Calculated properties

Cl1 O4 Sr2 V1 (#57) | HSE06 | calculated minimum direct band gap 5.30 eV | bandgap calculated with spin–orbit coupling (SOC) 5.29 eV
Al2 Nb1 Ru3 (#123) | r²SCAN | G-modulus 120 GPa | modulus of elasticity in tension 307 GPa | Poisson coefficient 0.28 | density ρ 8.77 g/cm^3 | bulk modulus 231 GPa | universal anisotropy index A^U 0.12
As1 Li2 Na1 O4 (#31) | r²SCAN | Vzz(Na) -1.38 ×10²¹ V/m² | asymmetry parameter η of the Na EFG tensor 0.51 | Na quadrupolar coupling constant CQ (absolute value) 3.47 MHz | max. NQR freq. (Na) 1.81 MHz | Vzz(Li) 0.074 ×10²¹ V/m² | asymmetry parameter η of the Li EFG tensor 0.81
In2 Ni3 Te2 (#166) | r²SCAN | reflectance dip wavelength 390 nm | R_min at the reflectivity dip 46 %
Al1 Ba1 F6 Li1 (#14) | r²SCAN | elastic modulus c11 106 GPa | elastic modulus c12 44.7 GPa | elastic modulus c13 54.9 GPa | elastic modulus c22 43.9 GPa | elastic modulus c23 16.0 GPa | elastic modulus c33 88.1 GPa
B2 Be1 Rh5 Sc2 (#127) | r²SCAN | ρ × λ (worst axis) 21.1 ×10⁻¹⁶ Ω m²
Cl8 Hg2 Mn1 Rb1 (#2) | r²SCAN+U+rVV10 | Néel temperature TN 1.5 K | magnetic transition temperature (MFA) 2.0 K | TCW -1.3 K | width of the magnon spectrum 0.32 meV
Ge1 N1 Ti3 (#63) | r²SCAN | DOS at EF 0.47 per eV per atom
YPd2B2C (I4/mmm) | r²SCAN | volume-specific absorption cross-section σ_abs/V of a small sphere in H₂O (400–700 nm) 18 μm²/μm³ | volume-specific absorption cross-section σ_abs/V of a small sphere in H₂O (700–1350 nm) 11 μm²/μm³
SrCa3Rh (P-1) | r²SCAN | G-modulus 11.2 GPa | modulus of elasticity in tension 28.4 GPa | Poisson coefficient 0.27 | density ρ 2.87 g/cm^3 | bulk modulus 20.0 GPa | universal anisotropy index A^U 0.77
As2 Fr2 Ga2 Se1 (#12) | r²SCAN+rVV10 | electron effective mass along the b axis 0.13 m0 | effective mass of electrons at an angle of 14° to the normal of the (100) plane 0.46 m0 | effective mass mn* for electrons 14° away from the c axis 2.2 m0
C10H13ClN4O3 (#2) | r²SCAN+rVV10 | C 2p electron count per atom (filled states) 2.5 | carbon 2p band centre (filled states only, valence band top at zero) -5.73 eV | H 1s electron count per atom (filled states) 0.6 | hydrogen 1s band centre (filled states only, valence band top at zero) -5.80 eV | O 2p electron count per atom (filled states) 4.7 | oxygen 2p band centre (filled states only, valence band top at zero) -3.12 eV
Ca3 O6 Rh1 Y1 (#167) | r²SCAN | energy separation between the two highest valence bands 0.00 eV
Ba1 I1 N1 Sr1 (#166) | r²SCAN+rVV10 | electron band mass 0.55 m0
Al1 Au2 Ca1 Zn1 (#119) | r²SCAN | bulk modulus B0 82 GPa
Ca3 Ni2 Pd7 (#166) | r²SCAN | logarithmic volume derivative of the magnetic moment 1.54 | bulk modulus 111 GPa